A 2D sheet of VNbS4 was studied in GGA-PBE, where its electron work function equals 5.92 eV.